Calculated properties

Formula  Space group  System  Functional  Calculated band gap [eV]  experiment
orthorhombic palladium monosilicide  -  -  HISS  0.00  band gap = 0 eV (B31, a metal, no gap)
Ti3Te  Pm-3m  (111) surface, 11.8 Å film  LDA  0.00  -
Sr2SiO4  I4/mmm  -  HSE06  5.83  -
tetragonal SnNiHf₄(1 0 1)  P4/mcc  6.3 Å film  r2SCAN+rVV10  0.00  -